Calculated properties

With r2SCAN+rVV10, we obtain for I4/mmm MoSi2(001) on F-43m YPtSb(110) (remark: this method failed a lab check: work of separation) a work of separation of 2.55 J/m².